{"formula": "clean TiN(100) surface", "case": "surface Ti atom (bonded to 5 N, and to O of the adsorbate; 0.1 Å below the adsorbate-free surface's top heavy atom; one of 2 alike) beside intact adsorbed acetylacetone (enol), adsorbed at an areal density of 0.86/nm²", "xc": "r²SCAN+rVV10", "shortest Ti–N bond [Å]": 2.08, "max. Ti-N bond distance [Å]": 2.13, "interatomic distance of the Ti-O bond (substrate to adsorbate) [Å]": 2.16}